Simulation summary

ZrAgGe (I4/mmm, tetragonal), keeping the ZrCuGe lattice by SCAN => DOS within ~0.2 eV of EF 0.244 states/eV per atom
La3TaS7 (Cmcm, orthorhombic), (001) plane strained biaxially by +2% by HSE => calculated Eg^dir 1.985 eV, ΔE vs. the undeformed cell 7.594 meV/atom, ⟨σ∥⟩ (tension positive) 2.540 GPa
C18H8N4O2 (P21/c), at 1 GPa by rev-vdW-DF2 => calculated Eg^dir 1.288 eV
BaAl2ZrO6 (P21/c, monoclinic) by vdW-DF-C09 (remark: doubtful) => conduction-band effective mass 0.88 m0
TiAlMo5 (Fmm2) by BEEF-vdW => cell volume per atom 16 Å^3/atom
In2Ga2SSe3 (Pm, monoclinic), (001) plane strained biaxially by -3.6% by EV93 => direction-averaged hole mass mh (harmonic mean) 0.486 m0
Rb2NbBr4I2 (I4/mmm, tetragonal) by PET-OMat-S (machine-learned potential) => cell volume per atom 39 Å^3/atom
Sr4IrAg3 (R-3m, rhombohedral) by HSE => DOS within ~0.2 eV of EF 0.453 states/eV per atom, shear modulus (VRH average) 15.83 GPa, Hill-averaged Young's modulus 41.02 GPa, C11 53.08 GPa, C12 27.69 GPa, C13 18.91 GPa